Calculated properties

Compound & Symmetry & Case & Method & 300 K Seebeck coefficient when doped to 1e+18 carriers per cubic centimeter [μV/K] & 300 K Seebeck coefficient when doped to 1e+19 carriers per cubic centimeter [μV/K] & 300 K Seebeck coefficient when doped to 1e+20 carriers per cubic centimeter [μV/K] & 300 K Seebeck coefficient when doped to 1e+21 carriers per cubic centimeter [μV/K] \\
\hline
C$_4$H$_{14}$F$_5$N$_2$Sc & Ibam & electron transport & r2SCAN with spin–orbit coupling & -784 & -586 & -387 & -186 \\